| Formula | Symmetry | Method | DOS near E$_F$ (about ±0.4 eV) [states/eV per atom] | Highest phonon frequency at q = 0 for the cell used in the calculation [1/cm] | Formation energy referenced to the R$\bar{3}$m phases of Hf$_2$ZrN$_2$ and Hf$_2$TiN$_2$ [meV/atom] |
|---|---|---|---|---|---|
| Hf4 N4 Ti1 Zr1 | P2/m, #10 | HSE06 hybrid DFT | 0.291 | 563.8 | 12.41 |